## Sr2AgHg (Amm2)
rVV10 results
remark: doubtful: it includes the strain energy of another functional's geometry
formation energy per atom: -0.44 eV per atom

## Ta2Nb3C2N3 (P-6m2)
vdW-DF-cx results
formation energy per atom: -0.96 eV per atom

## MnInAl (Pmmm)
DFT-PBEsol results
formation energy per atom: 0.03 eV per atom

## ZrTiNi6 (Cmmm)
AM05 results
remark: doubtful: it includes the strain energy of another functional's geometry
formation energy per atom: -0.41 eV per atom

## MgZn3O4 (P-4m2)
r2SCAN+D3(BJ) results
remark: doubtful: it includes the strain energy of another functional's geometry
formation energy per atom: -1.95 eV per atom

## Cu3AlS4 (I-42m)
MS-B86bl results
formation energy per atom: -0.41 eV per atom

## TlIn4I5 (Immm)
DFT (LDA) results
formation energy per atom: -0.79 eV per atom

## In5Ga2Sb3As4 (R3m)
PET-OMAD-S (machine-learned potential) results
formation energy per atom: -0.13 eV per atom

## In3AlP3As (Amm2)
DFT-PBEsol results
formation energy per atom: -0.28 eV per atom

## YScPdCu (Amm2)
DFT-PBEsol results
formation energy per atom: -0.54 eV per atom

## AuNi2In (I-4m2)
DFT-r2SCAN results
formation energy per atom: -0.03 eV per atom

## TiV2Ru (F-43m)
DFT-HSE06 results
remark: doubtful: it includes the strain energy of another functional's geometry
formation energy per atom: -0.34 eV per atom